First-principles data

1. W6Se3S (Amm2): rev-vdW-DF2 (remark: doubtful: it includes the strain energy of another functional's geometry) ΔH_mix relative to W3S2 (I4/mmm) and W3Se2 (I4/mmm) 16.50 meV atom⁻¹